Computed values

| formula | theory | remark | thermodynamic threshold energy at 0 K [eV] |
|---|---|---|---|
| gas-phase ion-pair formation e⁻ + SbH2(vinyl) → SbH(vinyl)⁺ + H⁻ + e⁻ | PBE0-D3(BJ)//ωB97X-D3(BJ) | not checked against measurements | 9.85 |